Simulation summary

| crystal | system | functional | remark | ⁴⁷Ti quadrupolar coupling constant [MHz] |
|---|---|---|---|---|
| anatase TiO2 | copper atom occupying a titanium lattice site, charge 0, spin 3/2, about C2v symmetry, nucleus: Ti with 6 O at 1.88 to 1.98 Å, 3.75 Å from the atom with the most spin, mean of 2 alike | DD-PBE0 on HSE06 geometries | not checked against measurements; a lower, rearranged state exists | -7.53 |